First-principles data

Q: What does rev-vdW-DF2 give for an ordered monolayer of the carboxylic acid C9H18O2 (R-COOH → RCOO* + ½ H2, R = octyl) on bare Cu(110) substrate (packing density 3.72 molecules/nm², 1 per supercell) (remark: this kind of calculation missed its lab check; such tilts were far too large)?
A: The inclination of the molecular tails to the surface normal is 49 degrees.